monoclinic hafnium oxide (P2$_{1}$/c, no. 14), Ir-for-Hf substitution, spin-polarized, total moment 1 μB at charge state 0 and 0 μB at charge state -1 by DD-r2SCAN (remark: the host also self-traps holes; such values missed their lab check) -> emission width at 0 K (hole capture at charge -1) 0.51 eV